Computed values

DFT (r2SCAN) predicts that Ba2GaAl4Si3 [P-4m2] has a real part of the relative permittivity at 633 nm of 5.8 and an ε2 at 633 nm of 20.